First-principles data

1. Si36N22C28H54 model of a-SiCN:H at 39 at% H, one H2 molecule, most stable location in one simulation box, center-to-nearest-atom distance in undisturbed glass: 2.61 Å, shortest H···H contact: 2.62 Å: r2SCAN+rVV10 (remark: not checked against measurements; the glass is a bond-switching model) incorporation energy relative to the isolated gas species (negative if bound) -0.10 eV, solution-energy zero-point correction ΔE_ZPE 0.04 eV
2. gas-phase abstraction from RuCl2(CO)3 by atomic hydrogen to form RuCl(CO)3 and HCl: ωB97M-V//ωB97X-D3(BJ) ratio of the Eckart tunneling-corrected to the uncorrected rate constant for the highest TS at 100 °C 1, ratio of the Eckart tunneling-corrected to the uncorrected rate constant for the highest TS at 200 °C 1, ratio of the Eckart tunneling-corrected to the uncorrected rate constant for the highest TS at 300 °C 1, ratio of the Eckart tunneling-corrected to the uncorrected rate constant for the highest TS at 400 °C 1
3. palladium in Fm-3m, No. 225, coherent twin boundary with (111) as the twin plane, ε∥ = −2% (biaxial, in-plane, tension positive): RPBE on r2SCAN geometries (remark: not checked against measurements) fault energy per unit area 53.4 mJ/m²
4. BN_ads → B_ads + N_ads on the (111) surface of iridium: harmonic transition-state theory on rev-vdW-DF2 (remark: this method missed its lab check on barriers) log10 of the forward rate constant in s⁻¹ at 200 °C 1.6, log10 of the forward rate constant in s⁻¹ at 300 °C 3.6, log10 of the forward rate constant in s⁻¹ at 400 °C 5.0, log₁₀(k_−1/s⁻¹), reverse step, per site with θ = 1 for each reacting adsorbate, T = 300 °C 0.4
5. gas-phase dissociation ZnEt2(OMe2) → ZnEt(OMe2) + C2H5: PBE0-D3(BJ)//ωB97X-D3(BJ) (remark: not checked against measurements) 0 K bond dissociation energy 2.75 eV
6. Ge dangling bond back-bonded to three O atoms near the GeO2/Ge(001) interface, 3.7 Å into the amorphous GeO2 from interface 2, total charge 0, reaction: Ge-H + HF → Ge-F + H2: r²SCAN (remark: one path at one site in one model; not checked against measurements) forward activation energy 1.82 eV, reverse reaction barrier 1.73 eV, reaction energy 0.09 eV
7. an isolated pair of neutral Mg and Cu atoms, lowest electronic state found, head-on collision, by centre-of-mass energy: scalar-relativistic MP2 (remark: not checked against measurements) closest-approach distance at 1 eV 1.806 Å, closest-approach distance at 3 eV 1.642 Å, closest-approach distance at 10 eV 1.382 Å, closest-approach distance at 30 eV 1.126 Å, closest-approach distance at 100 eV 0.876 Å, closest-approach distance at 300 eV 0.656 Å
8. decomposition of adsorbed Al(acac)Cl2 to adsorbed Al(acac)Cl plus one Cl adatom on the Al/Rh termination of RhAl(110), acac: acetylacetonate: RPBE//rev-vdW-DF2 (remark: this method puts whole depositions too far uphill) ΔE_rxn (species adsorbed separately) -0.28 eV